Calculations on MoCp(CO)2(NO) adsorbed on Mo(110) precovered with 1.1 (Cp) per nm² (1.75 nm² cell) with rev-vdW-DF2 (remark: it may split as it lands) yield a shortest bond between an Mo atom of the adsorbate and an Mo atom of the surface of 2.80 Å, a minimum adsorbate–surface C–Mo distance of 2.19 Å, a minimum adsorbate–surface O–Mo distance of 2.10 Å, a minimum adsorbate–surface N–Mo distance of 2.10 Å, a max. Mo-C bond length (adsorbate) of 2.36 Å and a C–C bond distance in the adsorbate of 1.43 Å.